monoclinic Ag2HgGeTeS3 (No. 8), (0 1 0) surface plane by r²SCAN (remark: on (010), next to Hg and S) → r2SCAN activation energy for H2 dissociation from the gas phase 0.824 eV, r2SCAN transition-state energy for H2 dissociation 0.82 eV
monoclinic AgSbTe (No. 12), (1 0 0) surface plane by r²SCAN (remark: on (100), next to Sb and Te) → r2SCAN activation energy for H2 dissociation from the gas phase 1.263 eV, energy of dissociatively adsorbed H2 with adjacent fragments, using the r²SCAN functional 1.11 eV, r2SCAN transition-state energy for H2 dissociation 1.26 eV
tetragonal Ag2BeGeTe4 (No. 82), (1 0 0) surface plane by r²SCAN (remark: on (100), next to Be and Te) → r2SCAN activation energy for H2 dissociation from the gas phase 1.04 eV, r2SCAN transition-state energy for H2 dissociation 1.04 eV, energy of dissociatively adsorbed H2 with adjacent fragments, using the r²SCAN functional 0.96 eV
LuCuO2 (R-3m), (01-18) surface by r²SCAN (remark: on (01−18), with the saddle 0.42 eV below the gas) → r2SCAN activation energy for H2 dissociation from the gas phase 0 eV
cubic Mg3ZnN (No. 221), (1 0 0) surface plane by r²SCAN (remark: on the Mg2N side of (100), nearest to Mg and N) → r2SCAN activation energy for H2 dissociation from the gas phase 0.634 eV, energy of dissociatively adsorbed H2 with adjacent fragments, using the r²SCAN functional -0.87 eV, r2SCAN transition-state energy for H2 dissociation 0.63 eV
monoclinic Hf3ZrN (No. 8), (0 0 1) surface plane by r²SCAN (remark: on the first side of (001), with the saddle 0.34 eV below the gas) → r2SCAN activation energy for H2 dissociation from the gas phase 0 eV
trigonal NaMg3Al8 (No. 156), (0001) surface plane by r²SCAN (remark: on the first side of (0001), nearest to Al and Mg) → r2SCAN activation energy for H2 dissociation from the gas phase 0.847 eV, r2SCAN transition-state energy for H2 dissociation 0.85 eV
rhombohedral ordered ErTe0.5S0.5 (No. 160), (01-12) surface plane by r²SCAN (remark: on the Er side of (01−12), nearest to Er) → r2SCAN activation energy for H2 dissociation from the gas phase 0.034 eV
WAs2Te2O10 (C2/c), (001) surface by r²SCAN (remark: on (001), next to O and Te) → r2SCAN activation energy for H2 dissociation from the gas phase 1.224 eV, energy of dissociatively adsorbed H2 with adjacent fragments, using the r²SCAN functional 0.05 eV, r2SCAN transition-state energy for H2 dissociation 1.22 eV
orthorhombic ZrTi2O (No. 65), (0 2 1) surface plane by r²SCAN (remark: on (021), with the saddle 0.37 eV below the gas) → r2SCAN activation energy for H2 dissociation from the gas phase 0 eV
monoclinic HgZn2Te3 (No. 9), (0 1 0) surface plane by r²SCAN (remark: on (010), next to Hg and Te) → r2SCAN activation energy for H2 dissociation from the gas phase 1.232 eV, energy of dissociatively adsorbed H2 with adjacent fragments, using the r²SCAN functional 0.95 eV, r2SCAN transition-state energy for H2 dissociation 1.23 eV
orthorhombic Th2Si3 (No. 44), (0 0 1) surface plane by r²SCAN (remark: on the Th side of (001), with the saddle 0.07 eV below the gas) → r2SCAN activation energy for H2 dissociation from the gas phase 0 eV